Simulation summary

PBEsol+SOC predicts that Ag5Al2Ca2 (P4/mmm, #123) (remark: doubtful) has a density of states within about 0.2 eV of the Fermi energy of 0.476 states/eV per atom.
HSE06 hybrid DFT predicts that CoGe2Ni3Si2 (Amm2, #38) has a density of states within about 0.2 eV of the Fermi energy of 0.130 states/eV per atom.
OFR2 predicts that Fe6N (P-31m, #162) has a density of states within about 0.2 eV of the Fermi energy of 0.853 states/eV per atom, a spin polarisation near the Fermi level of -27.31 % and a largest on-site spin moment of 2.163 μ_B.
GGA-PBEsol gives NiRh2Sr2 (Immm, #71) a density of states within about 0.2 eV of the Fermi energy of 0.933 states/eV per atom.
r2SCAN meta-GGA gives hcp iron (+2% [1-100] uniaxial strain) a density of states within about 0.2 eV of the Fermi energy of 1.156 states/eV per atom, an average band velocity magnitude at E_F of 3.698 10⁵ m/s, an E_strained − E_unstrained of 6.330 meV per atom and a tension-positive uniaxial stress of 9.825 GPa.
GGA-PBEsol predicts that a two-dimensional crystal of PtSe2Te2W has a density of states within about 0.2 eV of the Fermi energy of 0.454 states/eV per atom.
r2SCAN meta-GGA predicts that Co3GeNb3Si2 (P-6, #174) has a density of states within about 0.2 eV of the Fermi energy of 0.637 states/eV per atom, a spin polarisation near the Fermi level of 14.88 % and a largest on-site spin moment of 0.714 μ_B.
r2SCAN+SOC gives Au2La3Si4 (C2/m, #12) a density of states within about 0.2 eV of the Fermi energy of 0.468 states/eV per atom.